magnesium indium gallium sulfide MgInGaS₄ (P4₁22) / r2SCAN+rVV10 / modulus of rigidity 38 GPa / elastic modulus (E) 99 GPa